Task: estimate the rev-vdW-DF2 result for the reaction CH2CH* → CH2C* + H* on Si-terminated tetragonal WSi2(112) (remark: not checked against measurements; the surface itself rearranges).
Answer: ΔrE for separately adsorbed species -0.16 eV

Task: estimate the r2SCAN result for an O atom (bonded to 4 Zn; 2.95 Å from the defect) at interstitial H (charge -1; as a hydroxyl; nearest metals Zn at 2.5 Å, Zn at 2.5 Å, Zn at 2.5 Å, Zn at 2.6 Å and Zn at 3.1 Å) in In-Ga-Zn oxide (amorphous, 1:1:4 metal atomic ratio) (remark: such values missed their lab check; a learned potential made the glass; metals trap two of the electrons, and in HSE06 such forms are almost never as stable as charge +1; the sign means little, as η is near 1).
Answer: ¹⁷O C_Q 3.29 MHz and quadrupolar asymmetry 0.94

Task: estimate the ωB97M-V//r2SCAN+rVV10 result for the reaction O-AlMe2* → O-Al(CH2)* + CH4 (hydrogen transfer between ligands; following O-H* + AlMe3 → O-AlMe2* + CH4; the grafted Al is bonded to one O and one OH of the surface) on α-cristobalite SiO2(101) with 4.9 single silanols per nm² (1.63 nm² cell) (remark: not checked against measurements; a lower path may exist; other bonds change too).
Answer: reverse reaction barrier relative to the adsorbed product state 4.42 eV

Task: estimate the r2SCAN with HSE06 band edges result for an Asᵢ center in tetragonal perovskite BaO₃Ti (remark: the perfect host is probably unstable at 0 K; a lower state may be missing; a charge may not be stable).
Answer: zero-phonon line energy E_ZPL for capture of an electron by the defect with charge +4 1.99 eV, relaxation energy E_rel (electron capture, initial charge +4) 1.17 eV, mean phonon energy ħω for electron capture at q = +4 68 meV, lower bound on the Huang–Rhys factor S for electron capture in charge state +4 17.3, classical barrier for nonradiative electron capture in the +4 charge state 0.14 eV and FWHM at 300 K of the luminescence from electron capture by a centre of charge +4 0.71 eV

Task: estimate the HSE06 result for interstitial Au in wurtzite GaN (P63mc) (in its lowest form at each charge) (remark: not checked against measurements).
Answer: ΔEf (q = 0) at a hydrostatic volume change ΔV/V0 = -1.5% 460 meV, strain-induced shift in formation energy under +2% in-plane biaxial strain on (001), charge state q = 0 -974 meV, E_form(ε = -1%) − E_form(ε = 0), uniaxial σ ∥ [100], q = 0, lowest-energy orientation 130 meV and E_form(ε = +1%) − E_form(ε = 0), uniaxial σ ∥ [100], q = 0, lowest-energy orientation -215 meV

Task: estimate the r2SCAN-D4//ωB97X-D3(BJ) result for gaseous HfCl3(NiPr2) (name: trichloro(diisopropylamido)hafnium) (remark: not checked against measurements).
Answer: IE_v 8.41 eV, adiabatic ionization potential 8.01 eV, EA (adiabatic) 0.63 eV and vertical detachment energy of the anion 1.61 eV

Q: What does harmonic transition-state theory on r2SCAN+rVV10//rev-vdW-DF2 give for the reaction SiH3N(C(CH3)(NCH3))(CH3)* → SiH2N(C(CH3)(NCH3))(CH3)* + H* on Ni/Si-terminated NiSi(111) (remark: the same calculation in rev-vdW-DF2 missed its lab check on barriers; the barrier may be too low, as DFT didn't follow the whole path; it probably has a faster way to split)?
A: The log10(k1/s⁻¹), forward step, T = 200 °C is 12.7, the log10(k1/s⁻¹), forward step, T = 300 °C is 12.8, the log10(k1/s⁻¹), forward step, T = 400 °C is 12.9, the log₁₀(k_−1/s⁻¹), reverse step, per site with θ = 1 for each reacting adsorbate, T = 300 °C is 5.1 and the log10 γ at 300 °C, γ = reaction probability per gas-surface collision is 0.0.

Task: estimate the ωB97M-V/C-PCM//B3LYP-D4 result for the aqueous cleavage of the Si-O bond of Si(CH3)-O at a corner of the cage Si4O6, whose other corners bear H (a cluster model of a low-k organosilicate) by HF (3 further explicit waters, etchant at 1 mol/L, associative path) (remark: this method missed its lab check).
Answer: Δ‡G at 25 °C (greatest increase from the reactants or any preceding local minimum) 66.6 kJ mol⁻¹ and decadic logarithm of the Eyring–Polanyi rate per bond in s⁻¹ at 25 °C with etchant at 1 mol dm⁻³ 1.1

Task: estimate the r2SCAN+rVV10 result for wurtzite-type GaN with indium substituted on 8.33% of the cation sites ((0001) film at +3% biaxial strain, one quasi-random Ga44In4N48 cell) (remark: not checked against measurements).
Answer: piezoelectric coupling coefficient kt^2 4.4 %

Task: estimate the PBEsol + Landauer transport result for Co solute at the (112̄3)[11̄00] STGB in hcp Ru (substituting for Ru, 3.63 solute atoms per nm²) (remark: the same calculation in r2SCAN missed its lab check on pure metals' clean boundaries; the solute changed the boundary's structure; what a magnetic solute adds depends strongly on the functional; the functionals differ on the solute's moment; may not be converged).
Answer: solute contribution to the specific grain boundary resistance -0.018 fΩ m², area-specific resistance 0.630 fΩ m², mean reflection coefficient for electrons 52.2 % and conductance per area from the Landauer formula 0.8282 ×10¹⁵ S/m²

Task: estimate the r2SCAN+rVV10 result for a stack of WSe2, MoSe2 and WSe2 (bottom to top) in AbA BcB AbA stacking (sites lettered from the bottom, anions in capitals, strained to a common lattice) (remark: not checked against measurements).
Answer: unit cell length a 3.303 angstrom, ε_biax(WSe₂ layer) -0.01 %, ε_biax(MoSe₂ layer) 0.02 %, interlayer binding energy Eb per interface 21.70 meV/Å², electrostatic potential step Δφ across the slab (vacuum above minus below) 0.0 mV and perpendicular 2D polarization P⊥ (positive from bottom to top) 0.000 pC/m

Task: estimate the transition-state theory on r2SCAN+rVV10 result for the reaction N-[C2H6ClSi]* + Hf(NMe2)4 → N-Hf(NMe2)3* + [C2H6ClSi]NMe2 (Hf(NMe2)4 = tetrakis(dimethylamido)hafnium) at a full inhibitor layer of dichlorodimethylsilane (bound by SiMe2Cl2 + H* → SiC2H6Cl* + HCl; 2.6 per nm²) on NH₂/NH-terminated amorphous Si₃N₄ (4.3 NH₂/nm², 4.3 NH/nm²) (1.16 nm² cell, gas at 10 Pa) (remark: not checked against measurements; from a constrained structure, not a true saddle; its edge-sharing tetrahedra may be unusually reactive; one patch of a glass that a learned potential made; the final products' energy is unknown; the slab has a lower form; with estimated vibrations).
Answer: log10(r_net / s⁻¹) per site at 150 °C, competing reactions neglected -53.8, log10(r_net / s⁻¹) per site at 250 °C, competing reactions neglected -44.8 and log10(r_net / s⁻¹) per site at 350 °C, competing reactions neglected -38.7